Simulation summary

crystal; space group; method; result
quadruple perovskite SrCu3Sn4O12; -; r2SCAN+U; "density 6.88 g/cc; energy relative to the most stable decomposition products 10 meV/atom"
Sc2HfS4; No. 12; r2SCAN+rVV10; "density 4.86 g/cc; energy relative to the most stable decomposition products 36 meV/atom; energy of cohesion 5.97 eV atom⁻¹; total density of states (TDOS) at EF 0.32 per eV per atom"